Formula & Symmetry & Case & Functional & Remark & Result \\
\hline
tetragonal Fe2B & I4/mcm, no. 140 & (310) facet & RPBE & - & surface energy per unit area 2.6 J m-2 \\
Er2SnI2 & R-3m, no. 166 & - & HSE06+D3 & 4f levels left out & theoretical bandgap energy 0.2 eV \\
Cu8Sn3MoS12 & P1, no. 1 & - & B3LYP & - & magnetization M 0.0 μB/atom \\
Sc3O4Br & Pmmn, no. 59 & - & r2SCAN meta-GGA & - & magnetization M 0.0 μB/atom \\
alpha-V2O5 & Pmmn & neutral V vacancy, V-rich & r2SCAN+U & - & energy of formation 10.5 eV \\
Y6Bi17CoO36 & P1, no. 1 & - & r2SCAN meta-GGA & - & volume 17 A^3/atom \\
double perovskite Sr2LaBiO6 & - & - & r2SCAN meta-GGA & - & modulus of rigidity (G) 53.5 GPa; Young modulus 139 GPa \\
Ba2PdCu & R3m, no. 160 & - & r2SCAN+rVV10 & - & exfoliation energy (E_exf) 35.63 meV/Å² \\
CuCd2AlTe4 & I-42m, no. 121 & - & r2SCAN+rVV10 & - & compression modulus 50 GPa \\
La2GaN & Cmcm, no. 63 & (110) facet & r2SCAN meta-GGA & - & vacuum work function 2.6 eV \\
CaGa2I6 & P42/m, no. 84 & - & r2SCAN+rVV10 & - & volume 43 A^3/atom \\
LiCoMnO4 & Imma, no. 74 & - & r2SCAN meta-GGA & - & compression modulus 161 GPa \\